DFT results

crystal; symmetry; system; method; result
Al₄ZnSb₄S; No. 160; -; HSE06; "density 4.155 g/cm³; mean distance to the nearest neighbour 2.562 Å; lattice constant a 4.298 Å; lattice constant c 51.88 Å; mean distance from the Sb site to its 4 nearest neighbours 2.647 Å"
CrSbF₆; No. 148; on the lattice of MoSbF6; HSE03; largest spin moment on one atom 2.879 μB